First-principles data

We ran PET-OMat-S (machine-learned potential) on Ge3Si (R-3m) (+1.5% shear strain between [11-20] and [1-100]) and found that its strain energy is 0.834 meV per atom and its shear stress τ is 0.769 GPa.

When ZnS (P63mc) (+1.6% biaxial strain in the (0001) plane, other dimensions held) is calculated with Stillinger-Weber (force field), the strain energy is 5.122 meV per atom and the half-trace of the in-plane stress tensor (compression negative) is 2.446 GPa.